Computed values

We ran PBE0@PBE on HfSiO4 (Cmmm, orthorhombic) (biaxially strained by -2% in the (001) plane) and found that its calculated direct band gap is 4.590 eV. When ordered ScIn0.5Ga0.5O3 (R3, rhombohedral) (uniaxially strained by +3% along [1-100]) is calculated with DFT-PBEsol, the volume is 11.5 Å³/atom. When WTaIrPt (Pmm2, orthorhombic) is calculated with DFT-r2SCAN, the ρ is 20.05 g/cm^3, the average nearest-neighbor distance is 2.762 angstrom, the cell parameter a is 2.791 angstrom, the lattice constant b is 4.547 angstrom, the c-axis lattice parameter is 4.908 angstrom and the mean distance between the tantalum site and the 12 closest atoms is 2.805 angstrom. When RuCoSi2Sb2 (R3m, rhombohedral) (biaxially strained by -1% in the (0001) plane) is calculated with DFT-PBEsol, the cell parameter a is 4.118 angstrom, the c-axis lattice parameter is 20.96 angstrom, the ρ is 7.440 g/cm^3, the average nearest-neighbor distance is 2.512 angstrom, the distance from cobalt to the closest atom in its first coordination shell is 2.486 angstrom and the first-shell Co bond distance (max.) is 2.606 angstrom. When cubic Sr2NiWO6 (Fm-3m) (-2.4% biaxial strain in the (111) plane, other dimensions held) is calculated with DFT-PBEsol, the net spin moment is 0.20 μB/atom. We ran WC on Hf5WN6 (P4/mmm, tetragonal) and found that its average DOS within approximately ±0.4 eV of the Fermi level is 0.371 states/eV per atom. We ran MS2 on chalcopyrite AgGaS2 (I-42d) and found that its calculated direct band gap is 1.220 eV. In the lab, it shows a band gap of 2.75 eV (298 K). When MgAl (P4/mmm, tetragonal) is calculated with DFT-r2SCAN, the elastic modulus C13 is 40.69 GPa, the elastic modulus C33 is 108.1 GPa, the elastic modulus C44 is 37.54 GPa, the Poisson's ratio (Voigt–Reuss–Hill average) is 0.245, the polycrystalline P-wave velocity is 6.988 km/s and the polycrystalline transverse sound velocity is 4.062 km/s. When HgZnS2 (R3m) is calculated with Stillinger-Weber (force field) (remark: without LO-TO splitting), the highest phonon wavenumber at q = 0 (without LO–TO splitting) is 450 cm^-1. We ran DFT-PBEsol on Zr2W2C3 (R3m) (+1% biaxial strain in the (0001) plane, other dimensions held) and found that its calculated band gap Eg is 0.00 eV. When KAgBr2 (P-3m1, trigonal) (biaxially strained by +1.5% in the (0001) plane) is calculated with PBE+D3(BJ), the calculated direct band gap is 2.390 eV. We ran DFT-PBE on Fe3In2 (R-3m) and found that its formation enthalpy is 0.12 eV per atom. We ran HSE03 on a sheet of W2MoS6 (+4.8% uniaxial strain along a shortest lattice vector) and found that its CBM depth below vacuum is 4.17 eV. We ran SevenNet-l3i5 (machine-learned potential) on CoIrCuAl (I-4m2, tetragonal) (remark: without LO-TO splitting) and found that its highest phonon wavenumber at q = 0 (without LO–TO splitting) is 288 cm^-1. We ran PET-OMat-S (machine-learned potential) on Co2IrAl (Immm) and found that its formation enthalpy is -0.28 eV per atom. We ran DFT-PBE on ScSn3Si4 (Pm-3m, cubic) (remark: without LO-TO splitting) and found that its highest phonon wavenumber at q = 0 (without LO–TO splitting) is 277 cm^-1. When AgCdCoF6 (P-31c, trigonal) is calculated with PBE+U, the net spin moment is 0.44 μB/atom. We ran SevenNet-l3i5 (machine-learned potential) on ordered Ge0.5Si0.5O2 (Cmmm, orthorhombic) (biaxially strained by -0.8% in the (001) plane) and found that its lowest optical-branch frequency at the BZ center (negative for an imaginary mode) is 186.3 cm^-1. We ran PBE+U on KV4Co3O12 (R-3, rhombohedral) and found that its cell parameter a is 10.48 angstrom and its c-axis lattice parameter is 6.543 angstrom. We ran DFT-PBE on ordered InGa0.5Al0.5Se3 (P-6m2, hexagonal) (remark: doubtful) and found that its Voigt–Reuss–Hill shear modulus is 18.91 GPa, its isotropic Young's modulus in the Voigt–Reuss–Hill (VRH) scheme is 51.07 GPa, its elastic modulus C11 is 78.27 GPa, its elastic modulus C12 is 59.79 GPa, its elastic modulus C13 is 32.02 GPa and its elastic modulus C33 is 106.9 GPa. We ran PBE+D3(BJ) on Al2SbBr (Cm, monoclinic) and found that its volume is 27.8 Å³/atom. When CaSc2ZrO6 (P4/mmm) is calculated with PBE0, the calculated direct band gap is 3.499 eV. When Hf3ZrCN3 (I4mm) is calculated with DFT-PBEsol, the volume is 11.8 Å³/atom. When VSnS4 (P2/m) is calculated with DFT-PBE, the net spin moment is 0.13 μB/atom.